Computed values

compound, space group, system, functional, remark, result
Ca3Sn2PbTe6, "C2/m, no. 12", -, PET-OMat-S (machine-learned potential), -, Voigt–Reuss–Hill shear modulus 21.43 GPa; Young's modulus (Voigt–Reuss–Hill average) 54.33 GPa; ω_max(Γ) of the simulation cell 151.8 cm⁻¹; ΔE_mix vs. P4/mmm CaSnTe2 and P4/mmm CaPbTe2 -0.582 meV atom⁻¹; Poisson's ratio from the Hill-averaged bulk and shear moduli 0.268; longitudinal sound velocity vl (polycrystalline) 3.499 km s⁻¹
La3AlO, "Pm-3m, no. 221", +3.38% [110]/[001] shear strain, LAK, -, mean density of states in a window of roughly ±0.2 eV centred on EF 0.587 states/eV per atom; strain energy per atom 3.495 meV atom⁻¹; shear stress τ 1.259 GPa
CaSnWO6, "P312, no. 149", -, r²SCAN+D3(BJ)-ATM, doubtful, reciprocal of the direction-averaged inverse hole effective mass 3.871 mₑ
Rh2As2SeS, "P21, no. 4", -, DFT-r2SCAN, -, calculated band gap Eg 1.17 eV
Co6ZnGaSn4, "P6/mmm, no. 191", in the unit cell of Co6ZnGaGe4, DFT-HSE06, -, calculated band gap Eg 0.00 eV
V6SnSb, "Pm-3, no. 200", -, WC, doubtful: it includes the strain energy of another functional's geometry, formation energy -0.14 eV/atom
Cd3PCl3, "Pm, no. 6", -, DFT-PBEsol, -, lowest optical phonon frequency at Γ (imaginary shown as negative) 31.08 cm⁻¹
CuTiSn, "P63mc, no. 186", -, PET-OMat-S (machine-learned potential), -, volume per atom 17.1 A^3/atom